Calculated properties

compound & system & functional & remark & segregation energy at the most stable site, relative to a substitutional site in bulk IrAl (negative = favorable segregation) [eV] \\
\hline
Co substituting for Ir at the Σ5 (310)[001] symmetric tilt grain boundary in CsCl-type IrAl & one solute atom per 0.85 nm² & RPBE & not checked against measurements & 0.23 \\